Compound  Functional  Remark  Log10 of an upper bound on the reaction probability per collision (100 °C, high-pressure limit)  Log10 of an upper bound on the reaction probability per collision (200 °C, high-pressure limit)  Log10 of an upper bound on the reaction probability per collision (300 °C, high-pressure limit)  Log10 of an upper bound on the reaction probability per collision (400 °C, high-pressure limit)
homogeneous gas-phase protolytic reaction between HfHF3 and H2 producing HfH2F2 and HF  collision-limit rate theory on ωB97M-V//ωB97X-D3(BJ)  this method missed its lab check on rates; no saddle was found, and the real rate may be far lower  -29.7  -23.3  -19.1  -16.2